Calculations on the (100) surface of HfTaCo (P4/mbm) (no spin) with r2SCAN yield a surface energy γ of 2.4 J/m^2.
With r2SCAN, we obtain for the (0 0 1) face of triclinic Al11O15N (P1, triclinic) (remark: may be polar) a surface energy γ of 1.7 J/m^2.
With r2SCAN+rVV10, we obtain for the (2 1 0) face of orthorhombic KZnInSbAs (Pnma, orthorhombic) a surface energy γ of 0.6 J/m^2.
Calculations on the (1 0 0) face of triclinic Sn4WO11 (P-1, triclinic) with PBEsol yield a surface energy γ of 0.8 J/m^2.
With r2SCAN+D4, we obtain for the (0001) face of trigonal Zr2CCl2 (P-3m1, trigonal) a surface energy γ of 0.1 J/m^2.
With r2SCAN, we obtain for the (1 1 1) face of orthorhombic SrLaGa3O7 (Cmm2, orthorhombic) a surface energy γ of 1.2 J/m^2.
With r2SCAN, we obtain for the (310) surface of Y4ZrRu2N (C2/c) a surface energy γ of 1.4 J/m^2.
Calculations on the (11-20) face of rhombohedral WMo2Se2S4 (R3m, rhombohedral) with r2SCAN+rVV10 yield a surface energy γ of 2.0 J/m^2.
Calculations on the (211) surface of Ba4Pd2Ge (I-42d) with r2SCAN yield a surface energy γ of 0.5 J/m^2.
Calculations on the (0001) surface of Li4BaSe3 (R-3m) with r2SCAN+rVV10 yield a surface energy γ of 0.4 J/m^2.
With r2SCAN, we obtain for the (0 1 0) face of monoclinic indium monoselenide (InSe) (Cc, monoclinic) a surface energy γ of 0.3 J/m^2.
Calculations on the (01-15) face of rhombohedral ordered Sn0.5Ge0.5Te (R3m, rhombohedral) with r2SCAN yield a surface energy γ of 0.2 J/m^2.